ordered MoSe1.5Te0.5, iodine atom occupying a selenium lattice site (site 2 of 3) in a sheet, 1 in 18 | HSE06 | calculated widest gap near the Fermi level: 1.522 eV | calculated gap between filled and empty levels: 0.000 eV